Calculated properties

| Formula | Case | Method | Remark | Result |
|---|---|---|---|---|
| conversion of the SiCl3OC(CH3)(CHC(CH3)(O)) adsorbate to acetylacetonate and SiCl3 adspecies at the Si-terminated (111) face of NiSi2 | acac: acetylacetonate | rev-vdW-DF2 | this method missed its lab check; a lower, chelated state may have been missed; only an estimate, as no saddle converged | activation energy from the adsorbed reactant 1.17 eV |
| cleavage of bromine from surface-bound NbBr3, with NbBr2 and Br both staying adsorbed, on NbSi2(10-12) terminated by silicon | - | RPBE//rev-vdW-DF2 | the surface itself rearranges | activation energy from the adsorbed reactant 0.31 eV |
| reaction SiCl2OC(CH3)(CHC(CH3)(O))* → SiClOC(CH3)(CHC(CH3)(O))* + Cl* on Ni/Si-terminated NiSi(010) (axes b < a < c) | - | rev-vdW-DF2 | this method missed its lab check; the top lies below the separated reactants or products | activation energy from the adsorbed reactant -0.02 eV |
| the reaction HCOO* → HCO* + O* on Ru(0001) | - | r2SCAN+rVV10//rev-vdW-DF2 | the same calculation in rev-vdW-DF2 missed its lab check | activation energy from the adsorbed reactant 0.94 eV |
| surface reaction SiF2N(CH3)2_ads → N(CH3)2_ads + SiF2_ads on tetragonal MoSi2(112), Si termination | - | rev-vdW-DF2 | this method missed its lab check | activation energy from the adsorbed reactant 0.69 eV |
| reaction Al(acac)(CH3)* → Al(acac)* + CH3* on Mo(110) | acac: acetylacetonate | RPBE//rev-vdW-DF2 | - | activation energy from the adsorbed reactant 1.36 eV |
| the reaction CHCCH* → CHC* + CH* on Si-terminated PtSi(011) (axes b < a < c) | - | RPBE//rev-vdW-DF2 | - | activation energy from the adsorbed reactant 2.97 eV |
| reaction AlH(dmap)* → Al(dmap)* + H* on Al/Ni-terminated NiAl(110) | dmap: 1-dimethylamino-2-propoxide | RPBE//rev-vdW-DF2 | the top lies below the separated reactants or products | activation energy from the adsorbed reactant -0.06 eV |
| CH3CHCH2* → CH3CHCH* + H* on the Si-terminated C54-TiSi2(111) surface | - | rev-vdW-DF2 | this method missed its lab check | activation energy from the adsorbed reactant 0.72 eV; ETS relative to the gas-phase reactant -0.04 eV |
| the reaction CN* → C* + N* on Al-terminated γ-TiAl(110) | - | rev-vdW-DF2 | this method missed its lab check | activation energy from the adsorbed reactant 0.84 eV |
| scission of surface-bound Rh(C2H4)(PF3)2 into surface-bound Rh(PF3)2 and C2H4 on Rh(111) | - | optB88-vdW//rev-vdW-DF2 | the same calculation in rev-vdW-DF2 missed its lab check | activation energy from the adsorbed reactant 0.48 eV |
| scission of surface-bound SiH2N(CH3)2 into surface-bound N(CH3)2 and SiH2 on W(110) | - | optB88-vdW//rev-vdW-DF2 | the same calculation in rev-vdW-DF2 missed its lab check | activation energy from the adsorbed reactant 0.38 eV |